Calculations on monoclinic LuO4Ta [P2/c, #13] with r2SCAN yield a separation between the self-trapped electron level and the bottom of the conduction band of 1.41 eV and a stabilization energy due to electron self-trapping of 0.56 eV. With r2SCAN, we obtain for the (221) surface of ScPtCu2 [P4/mmm] a surface energy γ of 1.25 J m-2. With r2SCAN, we obtain for tetragonal CuSb2Tb [P4/nmm, #129] (remark: 4f levels left out) a calculated E_gap of 0.00 eV. Calculations on In31GaSe32S16 [Cm] with HSEsol yield an atomic volume of 32.8 Å³ per atom. With r2SCAN+U, we obtain for orthorhombic LiMnNiO4 [Imma, #74] a ρ of 4.57 g/cm^3 and an energy relative to competing phases of 10 meV atom⁻¹. Calculations on orthorhombic MnNi5 [Cmmm, #65] (double counting: fixed, kelvin: 600) with r2SCAN+DMFT at 600 K with a fixed double counting yield a magnetic-ion share of the DMFT DOS at the gap edge where that share is smaller (0 if gapless or if a wide band sets the gap) of 0.00 %. With r2SCAN, we obtain for a (230) slab of orthorhombic Ag3S4Sb [Pmn21, #31] a surface energy γ of 0.24 J m-2. With HSE06, we obtain for orthorhombic AgPb4Rb3 [Pmmn, #59] a calculated smallest direct band-gap energy E_g,dir of 0.87 eV and a calculated band gap including spin-orbit coupling of 0.70 eV. With HSE06, we obtain for orthorhombic AsBrCdHg [Pmma, #51] a calculated E_gap of 2.01 eV. With RPBE, we obtain for a (114) slab of tetragonal As2PPt4Sr2 [I-4m2, #119] (remark: on (114), nearest to Pt) a RPBE activation energy for H2 dissociation from the gas phase of 0.22 eV. Calculations on MnTaO4 [P-1] with r2SCAN+U yield a ΔV/V_0 on Li insertion of 14.3 %, an average lithium insertion voltage of 2.56 V, an E_hull of the Li-filled phase (that phase excluded from the hull) of 52 meV atom⁻¹, an incorporated Li content x (atoms/f.u.) of 1 and a mean lithium binding energy at interstitial sites of 2.56 eV. Calculations on the Hg interstitial (Hg_i) in 4H-SZn with the study of a defect in DD-RSH-CAM (with r2SCAN's lattice and size correction) yield a depth of the defect donor level below the conduction band edge (DD-RSH-CAM functional) of 1.74 eV and a depth of the deepest CTL from the closest band edge (DD-RSH-CAM functional) of 1.90 eV.